Pnma TiSi(001) on Cmc21 Ag2GeS3(100) by r²SCAN+rVV10 (remark: this method failed a lab check: work of separation) → ideal work of separation (W$_{sep}$) 1.62 J/m^2
Ga$_2$Se$_3$(010) on a Ba$_2$NF(10$\bar{1}$4) substrate by r²SCAN+rVV10 → ideal work of separation (W$_{sep}$) 1.08 J/m^2, shortest interatomic distance across the interface 1.81 Å, potential step due to the interface dipole 2.67 eV
Aem2 Ta3S2(010) on Fm-3m NiSi2(110) by r²SCAN+rVV10 → ideal work of separation (W$_{sep}$) 0.47 J/m^2, shortest interatomic distance across the interface 2.24 Å, contact potential difference V$_{CPD}$ 0.22 eV
R-3c Ga2O3(01-12) on Pnma LaGaO3(110) by r²SCAN+rVV10 → ideal work of separation (W$_{sep}$) 1.84 J/m^2, shortest interatomic distance across the interface 1.89 Å, potential step due to the interface dipole 0.87 eV
Pd(111) on CoSi(110) (FeSi structure) by r²SCAN+rVV10 (remark: this method failed its lab check) → separation work 4.13 J/m^2, work of adhesion (capped at twice the metal surface energy) 3.78 J/m^2, θ$_c$ 0 °
P63mc MgTe(10-10) on P2/c LuTaO4(010) by r²SCAN+rVV10 → ideal work of separation (W$_{sep}$) 0.52 J/m^2, shortest interatomic distance across the interface 2.04 Å, potential step due to the interface dipole 0.83 eV
I4/mmm TaNi2(001) on R3m BaTiO3(11-20) by r²SCAN+rVV10 (remark: this method failed a lab check: work of separation) → ideal work of separation (W$_{sep}$) 1.57 J/m^2
La$_{10}$Si$_8$O$_3$(10$\bar{1}$0) on a BaTiF$_6$(01$\bar{1}$2) substrate by r²SCAN+rVV10 (remark: this method failed a lab check: work of separation) → ideal work of separation (W$_{sep}$) 0.95 J/m^2